Formula; Space group; Case; Method; Remark; Result
Rh(acac)3* -> Rh(CH3C(O)CHC(CH2)O)(acac)2* + H* on Rh(211), CH3 precoverage 0.6 per nm²; -; 1.78 nm² cell, acac: acetylacetonate; harmonic transition-state theory on optB88-vdW//rev-vdW-DF2; "the same calculation in rev-vdW-DF2 missed its lab check on clean surfaces' barriers; may be too fast, as any rise to the separated fragments isn't counted"; "log10 of the forward rate constant in s⁻¹ (200 °C) 6.6; log10 of the forward rate constant in s⁻¹ (300 °C) 7.4; log10 of the forward rate constant in s⁻¹ (400 °C) 8.0"
amorphous In-Ga-O with In:Ga = 1:5; -; "O atom (bonded to 3 Ga; 3.69 Å from the defect) at an O vacancy holding one H (charge -1; as H on metal; the missing O was bonded to 1 In and 2 Ga; nearest metals Ga at 1.7 Å, In at 1.9 Å, Ga at 2.1 Å, Ga at 3.1 Å and Ga at 3.6 Å)"; HSE06 on r²SCAN geometries; "such values missed their lab check; a learned potential made the glass; metals trap two of the electrons, and in HSE06 such forms are almost never as stable as charge +1"; quadrupole coupling C_Q of ¹⁷O 5.09 MHz
bare GaAs(110); -; Ru atom (bonded to 4 O, and to As of the surface) of intact adsorbed RuO4, coverage 0.74 per nm²; r²SCAN ΔSCF on r²SCAN+rVV10 geometries; "not checked against measurements; partly dissociated, with a bond stretched by over 18%; a bond of the surface opens; less sure for a transition metal in a compound"; initial-state part of the Ru 3d5/2 shift (relative to Ru bonded to 4 O in gaseous RuO4) -3.62 eV
low-density amorphous InGaZnO4 (5.53 g/cm³); -; "In atom (bonded to 6 O; 3.23 Å from the defect) at interstitial H (charge +1; as a hydroxyl; nearest metals In at 2.5 Å, In at 2.6 Å, Ga at 2.9 Å, In at 3.2 Å and In at 3.5 Å)"; r2SCAN; "not checked against measurements; a learned potential made the glass; without the cell's charged background, about 0.2 eV higher per unit of positive charge; with the core hole its sign may differ"; "initial-state In 1s binding-energy shift (relative to its element's mean in the defect-free film) -0.04 eV; initial-state In 1s binding-energy shift (relative to the same atom without the defect) 0.08 eV"
free-standing (001) slab of polar orthorhombic (Pca21) ZrO2 with 6 cation layers; -; polar along c, 1×2 in-plane supercell, 2 ion pairs adsorbed (OH⁻ on the positive side, H⁺ on the negative side), 2 substitutional neodymium on zirconium sites and 1 oxygen vacancy per 53 Å² supercell, dopants in the cation plane nearest the positive polar surface; PBEsol on r²SCAN+rVV10 geometries; "the same calculation in r2SCAN+rVV10 missed its lab check; includes a lasting rearrangement of the host; includes a rearrangement of a face with the dopants in the middle"; segregation energy from the film's middle (negative if favorable) -0.430 eV per Nd
BPSG (Si28B6P4O75 model, Si:B:P = 14:3:2); -; reaction P=O + H2 → P(H)-OH of one molecule with one P=O bond, at one 1.46 Å bond picked as typical, with the attacked P bonded to 4 O, and the double bond's O to 1 P, in the product; r²SCAN+rVV10; the glass is a bond-switching model; "Bader charge of the attacked P 3.57 e; Bader charge of the double bond's O -1.38 e; Bader charge of the molecule's attacking H -0.54 e; Bader charge of the transferred H 0.64 e"
amorphous phase of In-Ga-Zn-O with 3:2:1 cation stoichiometry; -; "O atom (bonded to 1 In, 2 Ga and 1 Zn; 3.13 Å from the defect) at an O vacancy (charge 0; the missing O was bonded to 3 In and 1 Zn; nearest metals In at 1.9 Å, Zn at 1.9 Å, In at 2.1 Å, In at 3.2 Å and Zn at 3.5 Å)"; LAK on r²SCAN geometries; "such values missed their lab check; a learned potential made the glass; it may ionize in a larger cell"; quadrupole coupling C_Q of ¹⁷O 0.90 MHz
amorphous phase of In-Ga-Zn-O with 3:1:2 cation stoichiometry; -; "O atom (bonded to 2 In and 1 Ga; to 3 In and 1 Ga without the defect; 2.38 Å from the defect) at an O vacancy (charge +2; the missing O was bonded to 2 In, 1 Ga and 1 Zn; nearest metals In at 2.0 Å, Ga at 2.1 Å, In at 2.6 Å, Zn at 2.8 Å and Zn at 3.2 Å)"; r2SCAN; "not checked against measurements; a learned potential made the glass; includes a lasting rearrangement of the glass; without the cell's charged background, about 0.2 eV higher per unit of positive charge; with the core hole its sign may differ"; "initial-state O 1s binding-energy shift (relative to its element's mean in the defect-free film) 0.29 eV; initial-state O 1s binding-energy shift (relative to the same atom without the defect) 0.33 eV"
amorphous In-Ga-Zn oxide (In:Ga:Zn = 1:2:1); -; "O atom (bonded to 2 In, 1 Ga and 1 Zn; 2.64 Å from the defect) at an O vacancy (charge +2; the missing O was bonded to 2 In and 1 Ga; nearest metals Ga at 2.4 Å, In at 2.4 Å, In at 2.4 Å, Zn at 3.0 Å and In at 3.6 Å)"; LAK on r²SCAN geometries; "such values missed their lab check; a learned potential made the glass"; quadrupole coupling C_Q of ¹⁷O -3.95 MHz
aqueous conversion of [Mn(C5H7O2)(OH)(H2O)3] (octahedral, sextet, ligand bound by 2 carbonyl O) to [Mn(C5H7O2)(OH)(H2O)2] (trigonal bipyramidal, sextet, ligand bound by 2 carbonyl O); -; "balanced by liquid water; ligand, in any protonation state: acetylacetonate"; ωB97M-V/SMD//B3LYP-D4 with 12 explicit outer waters and a learned potential's vibrations; "not checked against measurements; unsure by about 10 kJ/mol"; standard Gibbs energy change at 25 °C 17.0 kJ/mol
gaseous WO(NH2)Cl3; -; -; ωB97X-D3(BJ); -; dipole moment 4.49 D
Hf impurity at the bcc Mo Σ7 (321)[-111] symmetric tilt GB; -; 1 solute atom per 0.93 nm²; r2SCAN; not checked against measurements; free-surface segregation energy from a substitutional site in bulk Mo (negative if bound) (solute at its most stable site on either fracture surface) -0.59 eV
bare Pd(111); -; recoil ejection of Pd from the surface, kick along the outward normal to the Pd atom, which has 9 Pd-Pd bonds to the surface and is outermost, 0.79 nm² cell at 0 K, one trajectory after a recoil of 5.729 eV; r²SCAN molecular dynamics; -; "greatest force pulling the Pd back 1.95 eV/Å; rise of the Pd at the greatest force 1.95 Å; angle of its flight from the normal (as the Pd comes clear) 0 degrees; kinetic energy of its lateral motion (as the Pd comes clear) 0.00 eV; kinetic energy of the slab (as the Pd comes clear) 0.18 eV; largest displacement in the slab (as the Pd comes clear) 0.16 Å"
gaseous IrO(hfac)(CO); -; hfac: hexafluoroacetylacetonate; ωB97M-V//ωB97X-D3(BJ); -; ground-state spin multiplicity 3
HfZrO4; Pc; Sr on Hf's site next to Ta on Hf's site, polar orthorhombic phase, Hf and Zr in alternate (001) planes, charge 0, spin 1/2, about C1 symmetry, nucleus: Sr with 8 O at 2.32 to 3.05 Å, part of the defect, 2.33 Å from the atom with the most spin; PBEsol on HSE06 geometries; "this charge is never the stable one; the sign means little, as η is near 1"; quadrupole coupling eQVzz/h of ⁸⁷Sr -37.7 MHz
Zn-doped AlSb (F-43m, 2.7×10²⁰ cm⁻³, 1.56% of Al sites substituted); -; regular array of uncharged dopant atoms, r2SCAN+rVV10-optimized cell of the undoped host, spin-orbit effects omitted; TASK on r²SCAN geometries; not checked against measurements; "shift of the valence band edge on doping (aligned at the host's cores) 0.066 eV; spectral weight kept by the valence band edge 94 %; share of the valence band edge on Zn 1.3 %; shift of the conduction band edge on doping (aligned at the host's cores) 0.027 eV; spectral weight kept by the conduction band edge 99 %; share of the conduction band edge on Zn 0.4 %"
the reaction H2* → 2 H* on Ru/Si-terminated CsCl-type RuSi(110) precovered with 14.4 Si per nm²; -; 0.97 nm² cell; r²SCAN+rVV10//rev-vdW-DF2; "the same calculation in rev-vdW-DF2 missed its lab check on clean surfaces' barriers; the surface itself rearranges"; reverse activation barrier from the separately adsorbed products 1.23 eV
fluorinated (001) surface of monoclinic HfO2 with a bridging F coverage of 7.6 nm⁻²; -; "C atom (in C5HF6O2; bonded to O and 2 C; one of 2 alike) of reacted hexafluoroacetylacetone (enol) (split into C5HF6O2 (on Hf) and H (on O)), surface coverage 0.95 nm⁻²"; r²SCAN ΔSCF on r²SCAN+rVV10 geometries; "not checked against measurements; one of several forms of this termination; the surface is metastable, as it has a lower form; other products may be lower; less sure, as electrons probably drifted into a level that the hole pulls down"; "core-level C 1s binding-energy shift (relative to C bonded to O and 2 C in gaseous Hhfac, a mean over 2 such atoms) -1.09 eV; final-state (screening) part of the C 1s shift (relative to C bonded to O and 2 C in gaseous Hhfac, a mean over 2 such atoms) -1.37 eV"
SiO2 glass of ordinary density modelled by the bond-switching method; -; one HCl molecule, at one cell's bottleneck, in a ring of 7 Si and 7 O atoms, centred 2.36 Å from the nearest atom of the undisturbed glass, closest contact H to O 1.47 Å, at the transition state; r²SCAN+rVV10; the glass is a bond-switching model; "harmonic wavenumber of the guest with the glass held still (highest mode) 2340 cm-1; harmonic wavenumber of the guest with the glass held still (2nd highest mode) 730 cm-1; harmonic wavenumber of the guest with the glass held still (3rd highest mode) 530 cm-1; harmonic wavenumber of the guest with the glass held still (4th highest mode) 260 cm-1; harmonic wavenumber of the guest with the glass held still (5th highest mode) 200 cm-1"
the aqueous cleavage of the Si-Si bond of SiF-Si at a corner of a ten-atom cage cut from silicon and capped with H, as on a (111) face (a cluster model of silicon) by acid hydrolysis with H3O⁺; -; 3 further explicit waters, etchant at 1 mol/L, associative path; ωB97M-V/SMD//B3LYP-D4; "this method missed its lab check; rough, as its top isn't a saddle; a lower path may exist; probably too high, as the hydronium must stay beside the bond"; "gas-phase electronic part of the Gibbs energy barrier at 25 °C 235.9 kJ/mol; continuum solvation part of the Gibbs energy barrier at 25 °C -133.6 kJ/mol; zero-point part of the Gibbs energy barrier at 25 °C 4.9 kJ/mol; thermal enthalpy part of the Gibbs energy barrier at 25 °C -4.7 kJ/mol; entropic (-TΔS) part of the Gibbs energy barrier at 25 °C 62.5 kJ/mol"
gas-phase abstraction Cu(hfac)(cod) + H → Cu(cyclo[CH2CH2CHCHCH2CHCHCH])(hfac) + H2; -; cod: 1,5-cyclooctadiene, hfac: hexafluoroacetylacetonate; PW6B95-D3(BJ)//ωB97X-D3(BJ); the same calculation in ωB97M-V missed its lab check on transition metals' reaction enthalpies; reaction enthalpy at 298 K -81.4 kJ/mol
amorphous In-Zn-O with In:Zn = 5:1; -; "O atom (neighbours Zn at 1.99 Å (which has 4 O), In at 2.11 Å (6 O), In at 2.12 Å (5 O); 3.23 Å from the defect) at an O vacancy (charge 0; the missing O was bonded to 3 In and 1 Zn; nearest metals In at 2.0 Å, In at 2.2 Å, In at 2.5 Å, Zn at 3.3 Å and In at 3.5 Å)"; LAK ΔSCF on r²SCAN geometries; "not checked against measurements; a learned potential made the glass; it may ionize in a larger cell"; core-level O 1s binding-energy shift (relative to its element's mean in the defect-free film) -0.09 eV
Pb adatom on Au(100); -; -; PBEsol; the same calculation in r2SCAN+rVV10 missed its lab check on metal adatoms; adsorption energy from the free atom (negative if bound) -4.199 eV
H_i in a-In-La-O (In:La = 5:1); -; mean across sites; r²SCAN + transition-state theory; "a learned potential made the glass; not checked against measurements"; "log10 of the lowest-barrier hop's rate per second (charge +1, the proton moves to another O, at 100 °C) 5.1; log10 of the lowest-barrier hop's rate per second (charge +1, the proton moves to another O, at 250 °C) 7.4; log10 of the lowest-barrier hop's rate per second (charge +1, the proton moves to another O, at 400 °C) 8.6"